Computed values

Crystal & Symmetry & Functional & Remark & Energy of mixing from BaLaF5 and SrLaF5 in the P4/mmm structure [meV/atom] \\
\hline
BaSrLa$_2$F$_{10}$ & I4/mmm & HSE06 hybrid DFT & doubtful: the cell and its end members may not have kept one structure & 3.209 \\